Q: What does DD-PBE0 on HSE06 geometries give for a nearest-neighbor Ca_Al–V_N pair in w-AlN (charge -1, spin 1/2, about C1 symmetry, nucleus: Al with 3 N at 1.88 to 1.92 Å, with the most spin)?
A: The ²⁷Al quadrupolar coupling constant is 4.40 MHz and the spin density integrated over the atom's Voronoi cell is 0.267 electrons.

Q: What does HSE give for a nearest-neighbor Ge_Al–Ge_Al pair in sapphire (Al2O3) (charge -1, spin 1/2, about C1 symmetry, nucleus: Al with 6 O at 1.82 to 1.99 Å, 2.85 Å from the atom with the most spin) (remark: this charge is never the stable one)?
A: The ²⁷Al quadrupolar coupling constant is 3.24 MHz, the EFG asymmetry (Vxx − Vyy)/Vzz is 0.58, the spin density integrated over the atom's Voronoi cell is -0.002 electrons, the s contribution to the site's PAW-sphere spin magnetisation is -0.001 electrons and the l = 1 component of the spin population in the atom's PAW sphere is -0.001 electrons.